DFT results

Crystal & Theory & Remark & Result \\
\hline
Fm-3m Au(111) on R-3 MgTiO3(0001) & r2SCAN+rVV10 & - & shortest nearest-neighbour distance across the interface 2.85 Å; dipole-induced potential shift at the interface 0.951 eV \\
F-43m BeTe(110) on C2/m Ga2O3(100), fit 2 & r2SCAN+rVV10 & - & W_sep 0.401 J/m2; shortest nearest-neighbour distance across the interface 1.60 Å; dipole-induced potential shift at the interface 0.647 eV \\
I-42d AgInS2 (110) on a P42/mnm SnO2 (100) substrate & r2SCAN+rVV10 & - & W_sep 0.695 J/m2; shortest nearest-neighbour distance across the interface 2.12 Å; dipole-induced potential shift at the interface -0.393 eV \\
R-3m RbNdSe2 (10-14) on a P63/mmc MoTe2 (0001) substrate & r2SCAN+rVV10 & - & W_sep 0.324 J/m2; shortest nearest-neighbour distance across the interface 3.71 Å; dipole-induced potential shift at the interface -0.278 eV \\
I4/mmm In(101) on Pnma ThSe2(001) & r2SCAN+rVV10 & - & shortest nearest-neighbour distance across the interface 2.77 Å; dipole-induced potential shift at the interface -0.177 eV \\
BaHf on amorphous HfO2 & DFT (r2SCAN) & a learned potential made the glass & Φm,vac (separated metal slab) 2.46 eV; work per unit area to separate the interface without relaxation 2.40 J/m2 \\
P-43m Cu3TaS4 (100)/P4mm BaTiO3 (100) heterointerface & r2SCAN+rVV10 with HSE06 band edges & - & ΔEv (Cu3TaS4 relative to BaTiO3) 1.12 eV; ΔEc (Cu3TaS4 relative to BaTiO3) 0.686 eV \\
P21/m PbTi3O7 (001)/F-43m BeS (111)A heterointerface, coincidence cell 2 & r2SCAN+rVV10 with HSE06 band edges & - & ΔEv (PbTi3O7 relative to BeS) -0.825 eV; ΔEc (PbTi3O7 relative to BeS) -1.62 eV \\
Pmmn Ag3Sn (100) on a Cmce Bi2TeO6 (110) substrate & r2SCAN+rVV10 & - & shortest nearest-neighbour distance across the interface 2.05 Å; dipole-induced potential shift at the interface -0.00831 eV \\
BiOBr/ZrS2 bilayer & r2SCAN+rVV10 with HSE06 band edges & - & ΔEc (BiOBr relative to ZrS2) 0.179 eV \\
Pmc21 AlInN2 (100) [wurtzite (11-20)]/Fm-3m SrF2 (110) heterointerface & r2SCAN+rVV10 with HSE06 band edges & - & ΔEv (AlInN2 relative to SrF2) 4.43 eV; ΔEc (AlInN2 relative to SrF2) -2.13 eV \\
Fm-3m Al (100)/Cmc21 Y3GaO6 (110) & r2SCAN+rVV10 with HSE06 band edges & this method failed a lab check: a barrier's change between two metals on one substrate & electron Schottky barrier 1.22 eV; hole Schottky barrier 4.22 eV \\
P-6m2 MoC (10-11) on a R3m MoS2 (0001) substrate & r2SCAN+rVV10 & - & shortest nearest-neighbour distance across the interface 2.45 Å; dipole-induced potential shift at the interface -0.750 eV \\
F-43m ScPdSb (100) on a P4/nmm NdOBr (001) substrate & r2SCAN+rVV10 & - & W_sep 0.355 J/m2; shortest nearest-neighbour distance across the interface 2.76 Å; dipole-induced potential shift at the interface 0.497 eV \\
P-1 Bi4O7 (010) on a R-3m KHoS2 (0001) substrate & r2SCAN+rVV10 & - & W_sep 1.50 J/m2; shortest nearest-neighbour distance across the interface 2.66 Å; dipole-induced potential shift at the interface 2.33 eV \\
P-3m1 Ce2N2Se (01-11)/Fm-3m MgSe (100) heterointerface & r2SCAN+rVV10 with HSE06 band edges & - & ΔEv (Ce2N2Se relative to MgSe) -0.0242 eV; ΔEc (Ce2N2Se relative to MgSe) -0.686 eV \\